DFT results

Q: What does DFT (PBEsol) give for Ga substituting for Si in Ti2SiGe [C2/m] (1 in 7)?
A: The substitutional energy is 0.20 eV.

Q: What does DFT (PBEsol) give for the (11-20) theta-tantalum nitride surface (10.2 Å thick)?
A: The E_vac − E_F is 4.50 eV.
Measurements on TaN (phase not stated) find a work function of 4.3 eV (film, approximate, gate metal).

Q: What does DFT (PBEsol) give for a Zn_Na center in rhombohedral Nb2LiNaO6 [R3] (site fraction 1/4) (remark: doubtful)?
A: The total magnetic moment per cell is 0.323 Bohr magnetons and the highest spin moment of any atom is 0.066 Bohr magnetons.

Q: What does DFT-LDA give for an In_Mo center in trigonal ordered W0.5Mo0.5C [P-3m1] (doped with 11.1% indium)?
A: The electronic DOS in a window of about ±0.4 eV centered on the Fermi energy is 0.332 states/eV per atom.

Q: What does AM05 give for tetragonal PdPt [I41/amd]?
A: The electronic DOS in a window of about ±0.2 eV centered on the Fermi energy is 2.021 states/eV per atom and the average electron speed at the Fermi level is 2.638 10⁵ m/s.

Task: estimate the HSE06@PBE result for orthorhombic ordered WS0.5Se1.5 [Pmn21].
Answer: calculated energy band gap 1.38 eV

Task: estimate the PBE+D4 result for a V_N^{×} center in tetragonal CaN2 (calcium diazenide) [I4/mmm] (nitrogen-rich, 24 atoms/cell) (remark: doubtful: it includes the strain energy of another functional's geometry).
Answer: formation energy E_f 0.38 eV

Task: estimate the DFT-LDA result for an ultrathin sheet of monoclinic ordered Ti0.5Zr0.5Te2 [P2/m] (2L).
Answer: E_vac − E_F 5.19 eV

Q: What does MACE-MPA-0 (machine-learned potential) give for cinnabar CdTe [P3121]?
A: The E_f is -0.39 eV per atom.
When CdTe (F-43m) is measured, the formation enthalpy is -92.47 kJ/mol.

Q: What does vdW-DF2 give for the (001) orthorhombic ordered Si0.5Ge0.5 surface [Pmma] (hydrogen-terminated film, 11.2 Å thick)?
A: The EA is 3.82 eV.

Q: What does DFT-LDA give for the (010) monoclinic ordered Cd0.75Hg0.25Te surface [Cm] (9.2 Å thick) (remark: doubtful: it includes the strain energy of another functional's geometry)?
A: The surface energy is 0.28 J/m².

Q: What does DFT (PBE) give for Ti3C2Ge [P63/mmc]?
A: The electronic DOS in a window of about ±0.4 eV centered on the Fermi energy is 0.306 states/eV per atom.

Q: What does DFT (PBE) give for monoclinic CuNi [C2/m]?
A: The atomic volume is 11.4 Å3/atom.

Q: What does DFT (PBE) give for trigonal PtCrTe4 [P-3m1]?
A: The electronic DOS in a window of about ±0.2 eV centered on the Fermi energy is 0.293 states/eV per atom, the spin polarization near the Fermi level is 14.81 % and the highest spin moment of any atom is 3.191 Bohr magnetons.

Task: estimate the SevenNet-l3i5 (machine-learned potential) result for the (11-20) rhombohedral AlGa2In2P5 surface [R3m] (4.0 Å thick).
Answer: surface energy 0.53 J/m²

Q: What does DFT (PBE) give for a Fe_Zn center (site 1 of 2) in trigonal Zn2CdMg3O6 [P3m1] (site fraction 1/6) (remark: doubtful: the moment doesn't fit the electron count, so bands are partly filled on this k-mesh)?
A: The total magnetic moment per cell is 4.18 Bohr magnetons and the highest spin moment of any atom is 3.399 Bohr magnetons.

Q: What does HSE06@PBE give for an ultrathin sheet of monoclinic ordered HfSe0.75S1.25 [Cm] (1L nanosheet)?
A: The calculated energy band gap is 1.70 eV.

Q: What does r2SCAN+D3(BJ)-ATM give for rhombohedral W3NbS4Te4 [R3m] (remark: doubtful: it includes the strain energy of another functional's geometry)?
A: The E_f is -0.57 eV per atom.

Q: What does DFT-LDA give for tetragonal Ti4CN [I-4m2]?
A: The E_f is -1.17 eV per atom.

Q: What does DFT-LDA give for S substituting for N in δ-WN [P-6m2] (1 in 18) (remark: doubtful: it includes the strain energy of another functional's geometry)?
A: The substitutional energy is 2.53 eV.

Q: What does DFT-LDA give for an ultrathin sheet of monoclinic SnGeSb4Te8 [P2/m] (2L)?
A: The valence band maximum below the vacuum level is 4.68 eV.

Task: estimate the r2SCAN meta-GGA result for a sheet of AsI3 [P-31m] (4 layers).
Answer: valence band maximum below the vacuum level 6.29 eV

Q: What does DFT (PBEsol) give for the (010) surface of Ga2AlAs3 [Imm2] (18.1 Å film)?
A: The valence band maximum below the vacuum level is 5.10 eV.

Task: estimate the DFT (PBE) result for the (100) matlockite-type BaFCl surface [P4/nmm] (8.9 Å thick).
Answer: valence band maximum below the vacuum level 6.38 eV

Task: estimate the DFT (PBE) result for the (010) surface of SnSiO4 [Cmmm] (12.7 Å film).
Answer: valence band maximum below the vacuum level 7.21 eV

Q: What does WC give for cubic Ta (tantalum) [Im-3m]?
A: The electronic DOS in a window of about ±0.4 eV centered on the Fermi energy is 1.262 states/eV per atom.

Q: What does DFT (PBEsol) give for a Cu_Pt center in cubic Al2PtRu [Fm-3m] (site fraction 1/8)?
A: The substitutional energy is 1.96 eV.

Q: What does DFT (PBE) give for the (11-20) trigonal TiSi3C4 surface [P3m1] (7.8 Å thick)?
A: The EA is 4.07 eV.

Task: estimate the HSE06@PBE result for a (001) film of MgS (about 10 Å thick, with Cd for the outermost Mg).
Answer: calculated energy band gap 1.16 eV

Q: What does DFT (PBEsol) give for a Cl_O center (4-fold site) in tetragonal Ti2PbSrO6 [P4mm] (doped with 8.33% chlorine) (remark: doubtful: the moment doesn't fit the electron count, so bands are partly filled on this k-mesh)?
A: The total magnetic moment per cell is 0.875 Bohr magnetons and the highest spin moment of any atom is 0.340 Bohr magnetons.

Task: estimate the DFT-LDA result for the (10-10) surface of HfZrC2 [R-3m] (5.7 Å film).
Answer: E_vac − E_F 3.92 eV

Task: estimate the r2SCAN meta-GGA result for the (11-20) surface of Ga2NAs [P3m1] (3.6 Å film).
Answer: EA 3.16 eV